| crystal | symmetry | system | theory | result |
|---|---|---|---|---|
| YSc$_{2}$Ga$_{3}$N$_{6}$ | Cm | - | GGA-PBEsol | calculated density 5.894 g/cm^3; mean nearest-neighbour distance 2.108 Å; unit cell dimension a 16.14 Å; b-axis lattice constant 3.110 Å; lattice parameter c 5.536 Å; lattice parameter β (conventional cell) 106.9 degrees |
| CsGaOTe | Pmm2 | - | GGA-PBEsol | calculated density 4.992 g/cm^3; mean nearest-neighbour distance 2.374 Å; unit cell dimension a 3.302 Å; b-axis lattice constant 4.997 Å; lattice parameter c 6.981 Å; ⟨d⟩ from the Te site to its 2 NNs 2.752 Å |
| ZnAl4 | R-3m | - | GGA-PBE | calculated density 3.541 g/cm^3; mean nearest-neighbour distance 2.822 Å; unit cell dimension a 2.846 Å; lattice parameter c 34.75 Å; ⟨d⟩ from the Zn site to its 12 NNs 2.826 Å |
| Pt$_{3}$Ni$_{3}$As$_{2}$ | P$\bar{4}$m2 | - | GGA-PBEsol | calculated density 14.10 g/cm^3; mean nearest-neighbour distance 2.565 Å; unit cell dimension a 3.720 Å; lattice parameter c 7.754 Å; ⟨d⟩ from the As site to its 12 NNs 2.670 Å |
| GaInO$_{3}$ | R3 | - | GGA-PBEsol | calculated density 6.675 g/cm^3; mean nearest-neighbour distance 2.002 Å; unit cell dimension a 5.346 Å; lattice parameter c 14.02 Å; ⟨d⟩ from the In site to its 6 NNs 2.198 Å |
| SrBiCuSe$_{3}$ | Cmcm | - | GGA-PBE | calculated density 6.412 g/cm^3; mean nearest-neighbour distance 2.697 Å; unit cell dimension a 4.175 Å; b-axis lattice constant 13.54 Å; lattice parameter c 10.94 Å; average distance from the Se site to its first coordination shell 2.543 Å |
| Zr3Si3N8 | Imm2 | - | GGA-PBE | calculated density 4.676 g/cm^3; mean nearest-neighbour distance 1.809 Å; unit cell dimension a 6.379 Å; b-axis lattice constant 6.953 Å; lattice parameter c 7.526 Å; average distance from the Zr site to its first coordination shell 2.215 Å |
| Cs$_{2}$CaV$_{4}$O$_{12}$ | P4/mmm | - | r²SCAN | calculated density 3.462 g/cm^3; mean nearest-neighbour distance 1.886 Å; unit cell dimension a 7.786 Å; lattice parameter c 5.551 Å; ⟨d⟩ from the Ca site to its 8 NNs 2.506 Å |
| Sb$_{2}$Ga$_{2}$PAs$_{3}$ | Cm | - | GGA-PBEsol | calculated density 5.614 g/cm^3; mean nearest-neighbour distance 2.507 Å; unit cell dimension a 15.37 Å; b-axis lattice constant 3.987 Å; lattice parameter c 6.903 Å; lattice parameter β (conventional cell) 116.7 degrees |
| MgSiNi$_{3}$ | Pm$\bar{3}$m | - | GGA-PBE | calculated density 5.006 g/cm^3; mean nearest-neighbour distance 2.291 Å; unit cell dimension a 4.232 Å; ⟨d⟩ from the Si site to its 6 NNs 2.116 Å |
| HfNiSi | F$\bar{4}$3m | +3% isotropic strain within the (001) plane | GGA-PBEsol | calculated density 9.047 g/cm^3; mean nearest-neighbour distance 2.511 Å; d$_{min}$(Hf–first shell) 2.511 Å; longest Hf–X distance (X = first-shell neighbor) 2.511 Å; (001) out-of-plane strain -1.929 % |
| TaVO$_{5}$ | Pmn2$_{1}$ | - | GGA-PBEsol | calculated density 5.743 g/cm^3; mean nearest-neighbour distance 1.791 Å; unit cell dimension a 3.735 Å; b-axis lattice constant 3.897 Å; lattice parameter c 12.39 Å; ⟨d⟩ from the V site to its 6 NNs 1.930 Å |